Calculated properties

Compound & Symmetry & System & measured & Theory & Remark & Result \\
\hline
Pt$_{2}$CuGa & Fmmm & - & - & DFT (r2SCAN) & - & lattice constant a 5.659 Å; lattice constant b 5.663 Å; lattice constant c 6.967 Å; density 15.57 g/cm³; mean distance to the nearest neighbour 2.653 Å; mean distance from Cu to its 12 nearest neighbours 2.712 Å \\
MgZr2Pt2 & P4/mbm & neutral H interstitial, 30-atom cell & - & vdW-DF2 & - & density of states within about 0.4 eV of the Fermi level 0.636 states/eV per atom \\
YAgPd$_{6}$O$_{8}$ & Pm-3 & neutral palladium self-interstitial, 32-atom cell & - & hybrid DFT (HSE06) & - & computed widest gap near the Fermi level 0.598 eV; computed gap between filled and empty levels 0.598 eV \\
CaScSe2 & P4/nmm & neutral C interstitial, 32-atom cell & - & DFT (r2SCAN) & - & density of states within about 0.4 eV of the Fermi level 0.308 states/eV per atom \\
Sr$_{4}$Ru$_{2}$CoNiSi$_{4}$ & I-42m & - & - & hybrid DFT (HSE06) & - & volume 23.9 Å³ per atom \\
Rb$_{2}$NiSb$_{2}$ (100) surface & Cmcm & 11.0 Å film & - & DFT (LDA) & - & computed band gap 0.00 eV \\
Zr3Ga3Al & C2/m & (100) surface, 9.7 Å film & - & r²SCAN+D3(BJ)-ATM & - & work function 3.75 eV \\
mercury(II) sulfide & Pnma & - & HgS (phase not stated): formation enthalpy -58.2 kJ/mol (298 K) & rev-vdW-DF2 & - & formation energy -0.17 eV per atom \\
actinium oxybromide & P4/nmm & - & - & hybrid DFT (HSE06) & - & formation energy -3.18 eV per atom \\
Ba2PdZn4Ge3 & C222 & Cu substituting for Zn (site 3 of 3), 1 in 12 & - & PET-OMAD-S (machine-learned potential) & - & substitution energy 0.35 eV \\
CaCuF$_{5}$ & P-1 & sodium atom occupying a calcium lattice site, 1 in 4 & - & DFT (r2SCAN) & not the ground state; doubtful: the cells may be in different spin or electronic states, so their differences needn't come from the stated change & net spin moment of the cell 3 μB \\
Fr$_{2}$TaCl$_{6}$ & Fm-3m & - & - & r²SCAN+SOC & - & volume 32.7 Å³ per atom \\